Calculated properties

the gas-phase dissociative electron attachment e⁻ + Zr(NMe2)2(OH) → Zr(NMe2)2⁻ + OH was studied in r2SCAN-D4//ωB97X-D3(BJ) (remark: not checked against measurements), where its minimum energy thermochemically required for the reaction at 0 K equals 5.20 eV.
dissociative electron ionisation of isolated TaF4(NCO) (products: TaF4, NCO⁺, 2 e⁻) was studied in ωB97M-V//ωB97X-D3(BJ) (remark: not checked against measurements), where its minimum energy thermochemically required for the reaction at 0 K equals 16.22 eV.
the gas-phase EI fragmentation pathway SiHFClBr + e⁻ → SiHFBr + Cl⁺ + 2e⁻ was studied in ωB97M-V//ωB97X-D3(BJ) (remark: not checked against measurements), where its minimum energy thermochemically required for the reaction at 0 K equals 17.86 eV.
the gas-phase ion-pair formation e⁻ + RhCp(CO)(CNMe) → RhCp(CNMe)⁻ + CO⁺ + e⁻ (CNMe: methyl isocyanide) was studied in B2GP-PLYP-D3(BJ)//ωB97X-D3(BJ) (remark: not checked against measurements; spin-contaminated), where its minimum energy thermochemically required for the reaction at 0 K equals 15.58 eV.